Simulation summary

r2SCAN+rVV10 gives the reaction O-H* + Si2Cl6 → O-Si(SiCl3)Cl2* + HCl on a-SiO₂ with a surface OH coverage of 4.1 per nm² (lateral cell area: 1.45 nm²) (remark: this method missed its lab check on barriers; one patch of a glass that a learned potential made; the saddle may be that of another motion; the slab has a lower form) an Ea from the adsorbed state of 0.79 eV and an apparent activation energy relative to the separated reactants of 0.02 eV.

ωB97X-D3(BJ) predicts that an intermediate (IM) formed from TiBr₄ and SiH₂ en route to the insertion product Ti(SiH₂Br)Br₃ in the gas phase (spin singlet, new bonds made and old ones not yet broken, off-path) has a r_Ti–Br (bond cleaved in the reaction) of 2.62 Å, a Ti-Br MBO (bond broken on reaction) of 0.56, a Ti–Si distance (bond formed in the reaction) of 2.66 Å, a Mayer bond order of the Ti–Si bond formed in the reaction of 0.56, a Si–Br distance (bond formed in the reaction) of 2.36 Å and a Mayer bond order of the Si–Br bond formed in the reaction of 0.82.

r²SCAN predicts that N incorporated on the C sublattice paired with a missing C atom in 4H-SiC (4H polytype, charge -1, on the C site with 4 Si at 1.89 Å and the C site with 4 Si at 1.88 to 1.90 Å, atom: N with 3 Si at 1.79 Å, part of the defect) has a net Bader charge on N in the ground state of -2.26 e.

HSE06 predicts that C incorporated on the O sublattice paired with F incorporated on the O sublattice in monoclinic Ga₂O₃ (most stable configuration of each charge state) (remark: not checked against measurements) has a ΔEf (q = -1, EF = E_VBM) at a hydrostatic volume change ΔV/V0 = -1.5% of 210 meV, a ΔEf (q = -1, EF = E_VBM) at a hydrostatic volume change ΔV/V0 = +1.5% of -211 meV, a formation energy at -2% (001) biaxial strain relative to the unstrained crystal, charge state -1, Fermi level at the valence band maximum of 455 meV, a formation energy at +2% (001) biaxial strain relative to the unstrained crystal, charge state -1, Fermi level at the valence band maximum of -550 meV, a strain-induced shift in formation energy for charge state q = -1 with EF at the valence band maximum, uniaxial stress along [100], ε = -1% of 68 meV and a strain-induced shift in formation energy for charge state q = -1 with EF at the valence band maximum, uniaxial stress along [100], ε = +1% of -70 meV.

ωB97M-V//ωB97X-D3(BJ) gives the gas-phase dissociative ionization e⁻ + Sr(allyl)2 → Sr(allyl) + allyl⁺ + 2 e⁻ (remark: not checked against measurements) a thermochemical threshold at 0 K of 10.51 eV.

r2SCAN+rVV10//rev-vdW-DF2 predicts that W(CH) adsorbed on the W (110) facet (remark: the same calculation in rev-vdW-DF2 missed its lab check) has a formation energy w.r.t. W(s) + CH₄(g) + H₂(g) of 1.59 eV.

r2SCAN+rVV10 predicts that the reaction Si-N + HF → Si-F + H-N of one molecule with one Si-N bond in hydrogenated amorphous silicon nitride (SiN:H) with 20% H (modelled as Si44N62H26) (at one 1.79 Å bond picked for a low transition state, with the attacked Si bonded to 1 H and 3 N, and the leaving N to 1 H and 2 Si at angles of 109° and 136° to the bond) (remark: this method missed its lab check on reaction energies; the glass is a bond-switching model; the molecule falls apart with no barrier) has a G(products) − G(reactants) at 25 °C with each gas at 1 bar of -1.24 eV, a G(products) − G(reactants) at 400 °C with each gas at 1 bar of -0.67 eV and a G(products) − G(reactants) at 900 °C with each gas at 1 bar of 0.08 eV.

LAK + Landauer transport predicts that the hcp Ru(0001) / ~4 Å melt-quenched TiO / hcp Ru(0001) junction (energetically most favorable of 3 small supercell samples, bottom-to-top layer order, in-plane alignment with close-packed rows parallel) (remark: the same calculation in r2SCAN missed its lab check on sharp joins of pure metals; a learned potential made the glass) has a RA product of 6.43 fΩ m², an electron reflection coefficient R (mean) of 91.6 % and a ballistic Landauer conductance per unit area of 0.1425 ×10¹⁵ S/m².

r²SCAN predicts that an interstitial Zn atom in rhombohedral AlF₃ has a Q_Bader(Zn), q = +2 of 1.55 e, a Q_Bader(Zn), q = +1 of 0.92 e and a Q_Bader(Zn), q = 0 of 0.26 e.

PW6B95-D3(BJ)//ωB97X-D3(BJ) predicts that the abstraction reaction WF₆ + CH₃ → WF₅ + CH₃F in the gas phase (remark: the same calculation in ωB97M-V missed its lab check on transition metals' reaction enthalpies; strong spin-orbit coupling is left out) has a reaction enthalpy ΔHr (298 K) of 27.5 kJ/mol.

DD-r2SCAN predicts that a missing Al atom in corundum (Al₂O₃) (overall spin moment 2 μB when the defect charge is +1, 3 μB when it is 0, metastable arrangement when it is 0) has a ΔQ (+1/0) of 4.93 amu^½ Å and a maximum atomic displacement between charge states +1 and 0 of 0.88 Å.

rev-vdW-DF2 gives the surface reaction H₂O(ads) + O(ads) → 2 OH(ads) on Al/Sc-terminated Al₃Sc(111) an O–H distance in the transition state, breaking bond of 1.32 Å, a d(H–O) at the transition state for the incipient bond of 1.13 Å, a rigid-slab imaginary frequency at the first-order saddle point, given as a positive number of 506 cm⁻¹, a net Bader charge on the adsorbate in the activated complex of -1.67 e and a zero-point energy contribution to the forward activation barrier of -0.11 eV.

harmonic transition-state theory on RPBE//rev-vdW-DF2 gives the elementary step Ir(acac)2* → Ir(CH₃C(O)CC(CH₃)O)(acac)* + H* over Ir(111) (acac: acetylacetonate) a log10(kf/s⁻¹) at 200 °C of 2.8, a log10(kf/s⁻¹) at 300 °C of 4.4, a log10(kf/s⁻¹) at 400 °C of 5.5 and a log10 kb (s⁻¹ per site, unit coverages) at 300 °C of -1.4.

RPBE on rescaled PBEsol geometries predicts that the (5 3 -1) surface of Cu [Fm-3m] (unreconstructed, vicinal to (110)) (remark: not checked against measurements) has a specific surface energy of 1.34 J m-2.

transition-state theory on HSE06-D3(BJ)//r2SCAN+rVV10 gives the reaction C6H6N* + H* → aniline at a full inhibitor layer of aniline (bound by aniline + OH* → C6H6N* + H2O; 3.6 per nm²) on OH-terminated wz-CoO(0001), 5.7 bridge-bonded OH per nm², a model for cobalt's native oxide (lateral cell area: 1.40 nm²) (remark: r2SCAN+rVV10 missed its lab check on layers' densities and losses; a lower path may exist; other bonds change too) a log10 of net reaction events per site per second at 150 °C, disregarding competing reactions of -8.9, a log10 of net reaction events per site per second at 250 °C, disregarding competing reactions of -3.7, a log10 of net reaction events per site per second at 350 °C, disregarding competing reactions of -0.3 and a log10 of net reaction events per site per second at 450 °C, disregarding competing reactions of 2.2.

r²SCAN gives the asymmetric 48.9° grain boundary (1 -4 0)/(-10 -2 7) (Σ51) in CsCl-type NiAl a r_max of the interstitial voids (to the nearest nucleus) of 2.14 Å.